Calculated properties

| Compound | Space group | System | Functional | Remark | Change in the rigid work of separation per Al atom (from the pure crystal's) [eV] | Peak traction (in rigid separation, estimated at r2SCAN's peak opening) [GPa] | Relative change in the peak traction (from the pure crystal's, estimated at r2SCAN's peak opening) [%] |
|---|---|---|---|---|---|---|---|
| Ru | P63/mmc | cleavage through a sheet of Al on Ru sites in the (0001) plane, 15.79 Al per nm² or 1 per primitive cell of the plane, neutral cell, cut between atomic planes 2.13 Å apart | PBEsol on rescaled r2SCAN geometries | not checked against measurements | -0.37 | 38.0 | -7.7 |